| Compound | Space group | System | Theory | Remark | Result |
|---|---|---|---|---|---|
| W3Ta4Ti4 | No. 12 | - | PET-OMat-S (machine-learned potential) | - | E_form -0.01 eV atom⁻¹ |
| W5Ag3 | Immm | (100) surface, 6.7 Å film | HSE | doubtful: it includes the strain energy of another functional's geometry | surface energy γ 1.83 J m⁻² |
| Co3Ru3Mo2 | No. 187 | Mn_Mo defect (site 2 of 2), 1 in 6 | r²SCAN | - | DOS near E_F (about ±0.4 eV) 0.870 states/eV per atom |
| Sn3IrLa | No. 107 | - | PET-OMAD-S (machine-learned potential) | without LO-TO splitting | ω_max(Γ) 223 cm⁻¹ |